Simulation summary

Compound & Functional & Remark & φ$_{Bn}$ [eV] & φ$_{Bp}$ [eV] \\
\hline
Fm-3m Au(100) on P41212 TeO2(101) & r2SCAN+rVV10 with HSE06 band edges & this method failed a lab check: a barrier's change between two metals on one substrate & 1.84 & 2.29 \\
1L-GeSe supported on ruthenium(11$\bar{2}$0) & r2SCAN+rVV10 with HSE06 band edges & the sheet didn't stay whole; this method failed a lab check: a barrier's change between two contacts, against spectra & 0.873 & 0.997 \\
cubic calcium oxide (100) contacted by cubic TmIn$_{3}$(100) & r2SCAN+rVV10 with HSE06 band edges & this method failed a lab check: a barrier's change between two metals on one substrate; 4f levels left out & 1.33 & 3.99 \\
tetragonal magnesium silicon arsenide (110) contacted by cubic palladium(100) & r2SCAN+rVV10 with HSE06 band edges & this method failed a lab check: a barrier's change between two metals on one substrate & 0.665 & 1.09 \\